| crystal | system | functional | remark | result |
|---|---|---|---|---|
| a free-standing (001) film of 6 cation layers cut from antipolar orthorhombic (Pbca) ZrO2 | indexed on a 10.1 × 5.3 × 5.1 Å cell, at -1.5% biaxial strain, bare | r²SCAN+rVV10 | not checked against measurements | cation layer 1–2 spacing (surface layer = 1, avg. of both sides) 2.539 Å; cation layer 2–3 spacing (surface layer = 1, avg. of both sides) 2.573 Å; cation layer 3–4 spacing (surface layer = 1, avg. of both sides) 2.568 Å |
| a free-standing (111) film of 5 cation layers cut from polar orthorhombic (Pca21) HfO2 | polar axis c, in-plane lattice relaxed, with areas as cut, with 1 × (OH⁻ added on the positive face and H⁺ added on the negative face) per 45 Å² cell | r²SCAN+rVV10 | not checked against measurements | cation interlayer distance d_1,2, counted from the positive polar face 2.983 Å; cation interlayer distance d_2,3, counted from the positive polar face 2.967 Å; cation interlayer distance d_3,4, counted from the positive polar face 2.979 Å; cation interlayer distance d_4,5, counted from the positive polar face 2.964 Å |
| a free-standing (101) film of 5 cation layers cut from tetragonal (P42/nmc) Hf0.5Zr0.5O2 | indexed on a 3.6 × 3.6 × 5.2 Å cell, Hf and Zr in alternate planes, with 5 H2O taken up on each face per 45 Å² cell | r²SCAN+rVV10 | not checked against measurements; some molecules are loosely bound and turn easily; sensitive to the arrangement of H | interplanar spacing of cation planes 1 and 2, indexed from the surface with the higher vacuum energy level 3.000 Å; interplanar spacing of cation planes 2 and 3, indexed from the surface with the higher vacuum energy level 2.974 Å; interplanar spacing of cation planes 3 and 4, indexed from the surface with the higher vacuum energy level 2.965 Å; interplanar spacing of cation planes 4 and 5, indexed from the surface with the higher vacuum energy level 2.980 Å |